epsilon-Cu3Sn [Pmmn], with the a axis shorter than b / PBEsol (remark: not checked against measurements) / ballistic conductance per unit area across the (001) plane: 0.740 ×10¹⁵ S/m² / ballistic conductance per unit area across the (100) plane: 0.755 ×10¹⁵ S/m² / ballistic conductance per unit area across the (010) plane: 0.811 ×10¹⁵ S/m² / ballistic conductance per unit area across the (110) plane: 0.803 ×10¹⁵ S/m² / ballistic conductance per unit area across the (101) plane: 0.792 ×10¹⁵ S/m² / ballistic conductance per unit area across the (011) plane: 0.766 ×10¹⁵ S/m²